Task: estimate the r2SCAN result for the 57Fe Mössbauer spectrum of ScFe4P12 in Im-3.
Answer: iron isomer shift referenced to α-Fe foil -0.03 mm/s, electric quadrupole splitting at the iron nucleus 0.85 mm/s, principal EFG component V<sub>zz</sub> at the Fe site 5.13 ×10²¹ V/m² and asymmetry parameter η of the Fe EFG tensor 0.00

Task: estimate the r2SCAN result for Hf<sub>4</sub>InAlC<sub>2</sub> in P-3m1.
Answer: elastic shear modulus 107 GPa, tensile modulus 257 GPa, Poisson coefficient 0.20, density 10.7 g/cm^3, K 141 GPa and universal anisotropy index A^U 0.03